bare W(110) surface, reaction HfCp2Me2 → Hf(C5H5)2Me* + Me* (HfCp2Me2 = bis(cyclopentadienyl)dimethylhafnium) at a full inhibitor layer of butanethiol (bound by BuSH → C4H9S* + ½ H2; 6.1 per nm²), less one molecule per cell,, 1.48 nm² cell, gas at 10 Pa by transition-state theory on r2SCAN+rVV10 (remark: not checked against measurements; from a constrained structure, not a true saddle; the reference layer relaxed to a lower form; with estimated vibrations) -> activation energy for reaction out of the adsorbed state from the Arrhenius equation at 250 °C 4.29 eV, log10(ν / s⁻¹) of the reaction out of the adsorbed state at 250 °C 10.0, log10 of the first-order rate constant for reaction of the adsorbed species, in s⁻¹, at 250 °C -31.3, log10 of the fraction of impinging molecules that react at 250 °C -44.6
amorphous HfO₂ with 6.7 OH per 100 Å² of surface, reaction [C6H5N]H* + Y(MeCp)3 → [C6H5N]Y(MeCp)2* + MeCpH (Y(MeCp)3 = tris(methylcyclopentadienyl)yttrium) at a full inhibitor layer of aniline (bound by aniline + OH* → C6H6N* + H2O; 4.2 per nm²), less one molecule per cell,, 1.19 nm² cell, gas at 10 Pa by transition-state theory on r2SCAN+rVV10 (remark: not checked against measurements; an unconfirmed saddle; one patch of a glass that a learned potential made; with estimated vibrations) -> activation energy for reaction out of the adsorbed state from the Arrhenius equation at 250 °C 2.20 eV, log10(ν / s⁻¹) of the reaction out of the adsorbed state at 250 °C 11.1, log10 of the first-order rate constant for reaction of the adsorbed species, in s⁻¹, at 250 °C -10.1, log10 of the reverse rate constant in s⁻¹ at 250 °C 4.5, log10 of the fraction of impinging molecules that react at 250 °C -19.9